Simulation summary

DFT-r2SCAN run on Y2InGaO6 (R3, #146), at p = 8 GPa finished: change in volume = -4.400 %
DFT (LDA) run on ReMoSe4, freestanding sheet finished: density of states within about 0.2 eV of the Fermi level = 0.429 states/eV per atom
rigid-ion Morse (force field) run on ordered Mg0.5Zn0.5O (R-3m, #166) finished: energy relative to the C2/m structure = -0.14 meV/atom
GLLB-SC run on ordered Sn0.5Si0.5Se2 (I-4, #82) (remark: doubtful) finished: hole mass (harmonic mean over directions) = 0.753 m_e